First-principles data

GGA-PBEsol run on clean (100) face of silicon with p(2×2)-ordered buckled dimers, band of the symmetric Si-C stretch of CH3 bonded to Si (one mode per cell) at the reacting site after the step SiMe3Cl → SiMe3* + Cl*, 1.2 nm² cell (remark: the product may have lower forms) finished: mean bond length ⟨r⟩ of the stretching bonds = 1.877 angstrom
GGA-PBEsol run on hydroxylated α-cristobalite SiO₂(101) (single silanols, 4.9 OH/nm²), band of the symmetric Si-O stretch of O bonded to two Si (mixed with the motion of the slab's own bonds; skeletal bend at Si bonded to C and three O; one mode per cell) at the reacting site after the step O-H* + SiPh(OMe)3 → O-SiPh(OMe)2* + MeOH, 1.6 nm² cell (remark: the product may have lower forms) finished: mean bond length ⟨r⟩ of the stretching bonds = 1.622 angstrom